With rev-vdW-DF2, we obtain for MnBi2Te4 [R-3m, No. 166] a formation energy of -0.15 eV/atom. With DFT-PBE, we obtain for Hg4Sn2S4TeSe [Amm2] a formation energy of -0.16 eV/atom. With DFT (LDA), we obtain for WMoSe4 [P-6m2, No. 187] (remark: doubtful: it includes the strain energy of another functional's geometry) a formation energy of -0.66 eV/atom. Calculations on Sr5Zn4Al [P4/mmm, No. 123] with SevenNet-l3i5 (machine-learned potential) yield a formation energy of -0.16 eV/atom. With DFT-PBEsol, we obtain for Pb5STe4 [I4/mmm, No. 139] (remark: doubtful: it includes the strain energy of another functional's geometry) a formation energy of -0.36 eV/atom. Calculations on LaMnSi [P4/nmm] (spins ferromagnetic) with DFT-PBEsol yield a formation energy of -0.51 eV/atom. Calculations on ScLuAl2O6 [I-42m, No. 121] with MACE-MPA-0 (machine-learned potential) yield a formation energy of -3.33 eV/atom. With MACE-MPA-0 (machine-learned potential), we obtain for SrAl2HfO6 [I-42m, No. 121] a formation energy of -3.16 eV/atom.